DFT results

DFT-r2SCAN predicts that RhGaAl4 (space group I41/amd) has a unscreened plasma energy of free electrons of 5.63 eV, a least unscreened plasma energy over polarisations of 5.49 eV, a lowest plasmon of 16.10 eV, a plasmonic quality −ε1/ε2 at 633 nm of 0.01, a sunlight absorbed by an opaque piece of 36 % and a daylight through a 10 nm film of 33 %. r2SCAN+rVV10 gives ZrYLa2As4 (space group P2/m) a unscreened plasma energy of free electrons of 3.56 eV, a least unscreened plasma energy over polarisations of 3.47 eV, a lowest plasmon of 0.92 eV, a width of clear window above plasmon of 0.08 eV, a sunlight absorbed by an opaque piece of 61 % and a daylight through a 10 nm film of 35 %. DFT-r2SCAN gives AlNiSrSi2 (space group I-4m2) a unscreened plasma energy of free electrons of 4.10 eV, a least unscreened plasma energy over polarisations of 3.16 eV, a lowest plasmon of 15.22 eV, an interband onset of 0.42 eV, a sunlight absorbed by an opaque piece of 51 % and a daylight through a 10 nm film of 26 %. DFT-r2SCAN predicts that Y5ZrRu6 (space group Immm) has a unscreened plasma energy of free electrons of 6.08 eV, a least unscreened plasma energy over polarisations of 5.79 eV, a lowest plasmon of 11.71 eV, a plasmonic quality −ε1/ε2 at 633 nm of 0.01, a sunlight absorbed by an opaque piece of 42 % and a daylight through a 10 nm film of 36 %. DFT-r2SCAN gives Cu4AgZn2 (space group Immm) a unscreened plasma energy of free electrons of 7.67 eV, a least unscreened plasma energy over polarisations of 6.39 eV, a lowest plasmon of 10.78 eV, a plasmonic quality −ε1/ε2 at 633 nm of 1.5, a sunlight absorbed by an opaque piece of 21 % and a daylight through a 10 nm film of 38 %. DFT-r2SCAN predicts that Ba2Pt6InGe (space group C2/m) has a unscreened plasma energy of free electrons of 3.00 eV, a least unscreened plasma energy over polarisations of 2.21 eV, a lowest plasmon of 11.21 eV, a sunlight absorbed by an opaque piece of 47 %, a daylight through a 10 nm film of 24 % and a width of hyperbolic range of 0.00 eV. DFT-r2SCAN gives RhLaPN (space group P4/nmm) a unscreened plasma energy of free electrons of 2.71 eV, a least unscreened plasma energy over polarisations of 2.39 eV, a lowest plasmon of 15.75 eV, a sunlight absorbed by an opaque piece of 62 %, a daylight through a 10 nm film of 53 % and a width of hyperbolic range of 0.00 eV. DFT-r2SCAN predicts that Ga2CuY2 (space group C2/m) has a unscreened plasma energy of free electrons of 2.86 eV, a least unscreened plasma energy over polarisations of 2.13 eV, a lowest plasmon of 13.60 eV, a plasmonic quality −ε1/ε2 at 633 nm of 0.36, a sunlight absorbed by an opaque piece of 46 % and a daylight through a 10 nm film of 39 %. DFT-r2SCAN gives AlGa2Ni4Zr (space group R-3m) a unscreened plasma energy of free electrons of 5.03 eV, a least unscreened plasma energy over polarisations of 4.61 eV, a lowest plasmon of 16.75 eV, a plasmonic quality −ε1/ε2 at 633 nm of 0.16, a sunlight absorbed by an opaque piece of 37 % and a daylight through a 10 nm film of 31 %. DFT-r2SCAN gives IrRu3Sc4 (space group I4/mmm) a unscreened plasma energy of free electrons of 6.93 eV, a least unscreened plasma energy over polarisations of 6.72 eV, a lowest plasmon of 11.45 eV, a sunlight absorbed by an opaque piece of 40 %, a daylight through a 10 nm film of 34 % and a width of hyperbolic range of 0.00 eV. DFT-r2SCAN gives ScZrPdPt (space group F-43m) a unscreened plasma energy of free electrons of 5.25 eV, a lowest plasmon of 12.21 eV, a plasmonic quality −ε1/ε2 at 633 nm of 0.89, a sunlight absorbed by an opaque piece of 38 %, a daylight through a 10 nm film of 54 % and a mean interband ε2 from 800 to 2500 nm of 29. DFT-r2SCAN predicts that Sn2Cu2Mg2Sr (space group R-3m) has a unscreened plasma energy of free electrons of 4.02 eV, a least unscreened plasma energy over polarisations of 3.08 eV, a lowest plasmon of 12.28 eV, a sunlight absorbed by an opaque piece of 53 %, a daylight through a 10 nm film of 24 % and a width of hyperbolic range of 0.04 eV.